Compound, Symmetry, Functional, Result
Ba2TaMoO6, Fm-3m, r²SCAN+U, electron band mass 0.64 m₀
Ti5VRu4, P4/mmm, r2SCAN meta-GGA, titanium 3d occupation number per atom 2.8; occupied Ti 3d band centre relative to EF -2.44 eV; vanadium 3d occupation number per atom 3.9; occupied V 3d band centre relative to EF -1.67 eV; ruthenium 4d occupation number per atom 7.4; occupied Ru 4d band centre relative to EF -2.99 eV